Computed values

Task: estimate the PBEsol result for a (100)-oriented monoclinic Ru2CuAl6 surface in C2/m (8.4 Å slab).
Answer: electronic DOS in a window of about ±0.2 eV centered on the Fermi energy 0.367 states/eV per atom

Task: estimate the HSE06 result for cubic Mg6NiO8 in Fm-3m (remark: doubtful).
Answer: computed width of the largest electronic gap close to EF 3.196 eV

Task: estimate the HISS result for Ba2In5Ga3 in P-4m2.
Answer: electronic DOS in a window of about ±0.4 eV centered on the Fermi energy 0.222 states/eV per atom

Q: What does LDA give for a (110)-oriented orthorhombic IrCuAl2 surface in Cmme (8.6 Å slab) (remark: doubtful: it includes the strain energy of another functional's geometry)?
A: The γ_surf is 1.91 J/m^2.

Q: What does HSE06 give for rhombohedral MgY3Zn4 in R-3m?
A: The electronic DOS in a window of about ±0.4 eV centered on the Fermi energy is 0.483 states/eV per atom.

Task: estimate the r2SCAN+D4 result for rhombohedral Ba5Sr2 in R-3m.
Answer: electronic DOS in a window of about ±0.2 eV centered on the Fermi energy 1.279 states/eV per atom

Q: What does HSE06 give for the (110) surface of V2IrTe6 in C2/m (7.7 Å film)?
A: The net spin moment is 0.35 μB per atom.

Task: estimate the rVV10 result for a sheet of monoclinic V2CdCl6 in C2/m (2 layers thick) (remark: not the ground state).
Answer: E_vac − E_CBM 4.03 eV

Task: estimate the r2SCAN result for a neutral Si-on-Sn antisite (next to 1 Ge, 2 Si and 1 Sn) in Si4GeSn3 in Pmm2 (32-atom cell).
Answer: electronic DOS in a window of about ±0.4 eV centered on the Fermi energy 0.044 states/eV per atom

Task: estimate the r2SCAN+D3(BJ) result for a Se-on-S substitution (Se_S) (site 2 of 8) in trigonal ordered Hf0.8Zr0.2S1.6Te0.4 in P3m1 (1 of 24 replaced).
Answer: electronic DOS in a window of about ±0.4 eV centered on the Fermi energy 0.208 states/eV per atom

Task: estimate the r2SCAN result for monoclinic Pb4At7I in Cm.
Answer: average electron effective mass 0.24 m₀

Q: What does r2SCAN+SOC give for a Li-on-Au substitution (Li_Au) in rhombohedral Co2AuSi4 in R-3m (1 of 4 replaced)?
A: The electronic DOS in a window of about ±0.4 eV centered on the Fermi energy is 0.372 states/eV per atom.

Q: What does PBEsol give for neutral B at an interstitial site (B_i) in trigonal TaMo2 in P-3m1 (36-atom supercell, Mo-rich conditions)?
A: The E_f is 1.38 eV.

Task: estimate the r2SCAN result for a neutral S-on-Br antisite in a sheet of ZrSHBr (48-atom cell).
Answer: computed width of the largest electronic gap close to EF 2.450 eV and computed energy gap between occupied and unoccupied states 0.000 eV

Task: estimate the r2SCAN result for hexagonal CoAl6Si2 in P-62m.
Answer: unit cell dimension a 6.545 Å and c-axis length 3.667 Å

Task: estimate the r2SCAN result for orthorhombic Sc2NiPtPd2ZnCd in I212121.
Answer: mean atomic volume 15.9 Å^3/atom

Q: What does r2SCAN give for a (110)-oriented cubic ScAuAgGa surface in F-43m (9.2 Å slab)?
A: The γ_surf is 1.04 J/m^2.

Task: estimate the r2SCAN result for the (110) surface of MoNiAu2 in P4mm (5.8 Å film).
Answer: workfunction 4.81 eV

Q: What does PET-MAD-S 1.6 (machine-learned potential) give for a (110)-oriented half-Heusler HfRhAs surface (12.7 Å slab)?
A: The γ_surf is 1.89 J/m^2.

Task: estimate the r2SCAN result for a Ca-on-Na substitution (Ca_Na) (site 2 of 2) in tetragonal Na2CdSnS4 in I-4 (1 of 8 replaced).
Answer: computed width of the largest electronic gap close to EF 2.258 eV and computed energy gap between occupied and unoccupied states 0.000 eV

Task: estimate the WC result for the (101) surface of MnFeAl4 in P4/mmm (11.3 Å film).
Answer: electronic DOS in a window of about ±0.2 eV centered on the Fermi energy 0.574 states/eV per atom, spin polarisation of the electronic states near the Fermi level -56.24 % and largest atomic spin magnetic moment 2.552 Bohr magnetons

Task: estimate the HSE06 result for orthorhombic Ti4Fe2Ir4Pd2Zn3Ga in Fmm2 (remark: doubtful: it includes the strain energy of another functional's geometry).
Answer: formation energy referenced to the P-4m2 phases of Ti2FeIr2PdZn2 and Ti2FeIr2PdGa2 -18.30 meV atom⁻¹

Task: estimate the PBEsol result for monoclinic CoIrCu4In6 in C2/m (remark: doubtful: the cell and its end members may not have kept one structure).
Answer: formation energy referenced to the P-3m1 phases of CoCu2In3 and IrCu2In3 0.229 meV atom⁻¹

Task: estimate the WC result for the (010) surface of MgCdS2 in Pmmn (10.6 Å film).
Answer: E_vac − E_CBM 3.93 eV